step in which adsorbed RuCl₄ and adsorbed Zn react to give adsorbed RuCl₃ and adsorbed ZnCl on Ru(0001) by rev-vdW-DF2 (remark: this method puts whole depositions too far uphill) → reaction energy with each species adsorbed separately 0.57 eV